Simulation summary

Calculations on one Br atom on free-standing monolayer 1H-MoS2 with one S vacancy in the upper face (at the transition state for passing through) with HSE06-D3(BJ) on r2SCAN+rVV10 geometries (remark: bonds of the sheet break open) yield a net spin magnetisation of 1 μ_B, a m_opp,max within the PAW sphere of 0.61 μ_B, a largest per-atom magnetic moment, absolute size within its PAW sphere of 0.83 μ_B and a calculated occupied–unoccupied gap at the Brillouin-zone centre (80-atom periodic sheet) of 0.76 eV.

With HSE06-D3(BJ)//r2SCAN+rVV10, we obtain for the etch step (*N)2SiF2 + HF(g) + H2O(g) → (*N)SiF3 + *NH + H2O(g) (HF breaking the Si-N back bond, with H2O as the proton's relay; once the site has reacted with 1 HF) on amorphous Si3N4 with 4.3 NH2 and 4.3 NH per nm² (at the Si that starts bonded to F at 1.59, F at 1.60, N at 1.71 and N at 1.73 Å, whose 1.71 Å bond breaks, 1.16 nm² cell) (remark: not checked against measurements; one patch of a glass that a learned potential made; one site of one small amorphous model; the surface is metastable, as it has a lower form) an E(separated products) − E(separated reactants) at the best site found of -1.39 eV.